DFT results

compound, space group, functional, bandgap calculated using HSE06 with SOC [eV], HSE06 spin splitting at the valence band maximum [meV], HSE06 spin splitting at the conduction band minimum [meV], HSE06 conduction-band-edge Rashba constant [eV Å], fraction of the CBM spin texture along a single axis (HSE06) [%], overall single-axis fraction of the CBM spin texture (HSE06) [%]
TlBiO2, "Pmm2, #25", HSE06 with spin-orbit coupling, 1.57, 21, 167, 1.14, 50, 50